r²SCAN run on orthorhombic NbGaGe(113) (No. 43) finished: surface energy = 1.7 J/m2
r²SCAN run on monoclinic SrZrSi2O7(100) (No. 14) finished: surface energy = 1.0 J/m2
r²SCAN run on orthorhombic BaIn4Te7(100) (No. 31) finished: surface energy = 0.3 J/m2
r²SCAN run on tetragonal Mn5Ga2Al(100) (No. 139) finished: surface energy = 1.5 J/m2
r²SCAN run on hexagonal CaNi4In6(21-30) (No. 187), NSP calculation finished: surface energy = 1.0 J/m2
r²SCAN run on monoclinic BaMg2O3(001) (No. 12) finished: surface energy = 0.5 J/m2
r²SCAN run on monoclinic SrLaMgRuO6(111) (No. 7) finished: surface energy = 1.4 J/m2
r²SCAN run on ScNiSn (Pnma), (101) surface, no spin finished: surface energy = 1.2 J/m2
r²SCAN run on LiCa4B3N6 (Im-3m), (100) surface finished: surface energy = 1.3 J/m2
r²SCAN run on Nb3O (R-3c), (10-10) surface finished: surface energy = 2.1 J/m2
r²SCAN+rVV10 run on tetragonal In2GeS(110) (No. 122) finished: surface energy = 0.6 J/m2
r²SCAN run on rhombohedral PbMgO3(0001) (No. 161) (remark: may be polar) finished: surface energy = 1.5 J/m2
r²SCAN run on orthorhombic CaMoO3(110) finished: surface energy = 1.4 J/m2
r²SCAN run on tetragonal Ni3Cu(001) (No. 139) finished: surface energy = 2.4 J/m2
r²SCAN+rVV10 run on tetragonal AgZn2InSe4(110) (No. 121) finished: surface energy = 0.5 J/m2
r²SCAN run on δ-FeAl3Si2(010) (No. 60), NSP calculation finished: surface energy = 1.5 J/m2
r²SCAN+rVV10 run on monoclinic Ag2HgSnSe2S2(101) (No. 5) finished: surface energy = 0.5 J/m2
r²SCAN run on alpha-MnTe(10-10) (No. 194) finished: surface energy = 0.4 J/m2
r²SCAN+rVV10 run on trigonal Ge3Te2Se(10-13) (No. 164) (remark: perhaps lowered by a distortion) finished: surface energy = 0.3 J/m2
r²SCAN run on L21 ScAu2In(331) finished: surface energy = 1.1 J/m2
r²SCAN run on PrMnRhSi2 (I-4m2), (105) surface finished: surface energy = 1.6 J/m2
r²SCAN+rVV10 run on cubic Cd7ZnTe8(331) (No. 216) finished: surface energy = 0.5 J/m2
GGA-PBEsol run on trigonal CuTi4Se8(01-12) (No. 164) finished: surface energy = 0.4 J/m2
r²SCAN run on triclinic Mn2Fe3Cr(PO4)6(-111) (No. 1) finished: surface energy = 0.4 J/m2
r²SCAN run on tetragonal SrCa(O2)2(110) (No. 123) (remark: perhaps lowered by a distortion) finished: surface energy = 0.6 J/m2
r²SCAN+rVV10 run on Magnéli phase V5O9 (P-1), (10-1) surface finished: surface energy = 1.4 J/m2
GGA-PBEsol run on TaB (Cmcm), (130) surface finished: surface energy = 3.9 J/m2
r²SCAN run on trigonal K2LiRuH6(21-30) (No. 164) finished: surface energy = 0.3 J/m2
r²SCAN run on trigonal Ca2Mg(CO3)3(10-15) (No. 159) (remark: may be polar) finished: surface energy = 0.9 J/m2
r²SCAN run on FeAl (P4/mmm), (101) surface finished: surface energy = 1.8 J/m2
r²SCAN run on orthorhombic Mn2B(112) finished: surface energy = 2.5 J/m2
r²SCAN+rVV10 run on rhombohedral BaSrNI(01-15) (No. 166) finished: surface energy = 0.5 J/m2